DFT results

Fe5Ni3B4 (space group #38) by MACE-MPA-0 (machine-learned potential) -> formation energy -0.26 eV per atom
Bi2Sb4STe8 (space group #8), nanosheet, number of layers: 1 by PET-MAD-S 1.6 (machine-learned potential) (remark: doubtful: it includes the strain energy of another functional's geometry) -> formation energy -0.18 eV per atom
RbK2NbO4 (space group I-42m) by HSE06 (remark: doubtful: it includes the strain energy of another functional's geometry) -> formation energy -2.22 eV per atom
TiNb3Al12 (space group #229) by r²SCAN -> formation energy -0.34 eV per atom
TiTa2Te4 (space group #12) by r²SCAN (remark: doubtful: it includes the strain energy of another functional's geometry) -> formation energy -0.50 eV per atom
WPt3CuAg (space group I4/mmm) by revTPSS -> formation energy -0.13 eV per atom
Pt4Mg5Ga (space group #12) by PBEsol -> formation energy -0.66 eV per atom
Ba2AlGa3O8 (space group #143) by SevenNet-0+D3(BJ) (machine-learned potential) -> formation energy -2.50 eV per atom